DFT results

[GGA-PBEsol] AlSF (P42/mmc): net magnetic moment μ = 0.00 μB per atom
[r²SCAN] Ba2Nb7O8Cl2 (I4/mmm): net magnetic moment μ = 0.00 μB per atom
[r²SCAN] RaWS4 (I41/acd): net magnetic moment μ = 0.00 μB per atom
[r²SCAN] La2Ti2SiO9 (C2/m): net magnetic moment μ = 0.00 μB per atom
[r²SCAN] CeRh2As (Pnma) (remark: the magnetic order is undecided): net magnetic moment μ = 0.13 μB per atom
[HSE] CdSn2O5 (Cmcm): net magnetic moment μ = 0.00 μB per atom
[r²SCAN] MoIr (P4/mmm): net magnetic moment μ = 0.00 μB per atom
[r²SCAN] MnSiTe3 (P-31m): net magnetic moment μ = 0.80 μB per atom
[HSEsol] InZr2N2 (P4/nmm): net magnetic moment μ = 0.00 μB per atom
[r²SCAN] ThGaAl44Si14 (P4/m): net magnetic moment μ = 0.00 μB per atom
[r²SCAN] CsY3Ru8Ge4Si2As2 (P4/mmm): net magnetic moment μ = 0.00 μB per atom
[r²SCAN] V2TeO7 (Pca21): net magnetic moment μ = 0.00 μB per atom
[r²SCAN] Hf5Si3B (P63/mcm): net magnetic moment μ = 0.00 μB per atom
[r²SCAN] Sc12Co6Bi (Im-3) (remark: the magnetic order is undecided): net magnetic moment μ = 0.00 μB per atom
[r²SCAN] Os4PbSb12 (Im-3): net magnetic moment μ = 0.00 μB per atom
[r²SCAN] Al3F11 (C2/m): net magnetic moment μ = 0.00 μB per atom
[GGA-PBEsol] ZnTa3S6 (P63/mcm): net magnetic moment μ = 0.00 μB per atom
[r²SCAN] KAsTe (R-3m): net magnetic moment μ = 0.00 μB per atom
[r²SCAN] Cu2CdGeSeS3 (Cm): net magnetic moment μ = 0.00 μB per atom
[r2SCAN+rVV10] HfZnGa11As13 (P1): net magnetic moment μ = 0.00 μB per atom
[r²SCAN] V5NiRh2 (P-4m2): net magnetic moment μ = 0.27 μB per atom
[r²SCAN] Ca2DyNbO6 (Pc) (remark: 4f moments left out): net magnetic moment μ = 0.00 μB per atom
[r²SCAN] AcMgNi4 (F-43m): net magnetic moment μ = 0.13 μB per atom
[r²SCAN] Lu2PtGa (Fm-3m): net magnetic moment μ = 0.00 μB per atom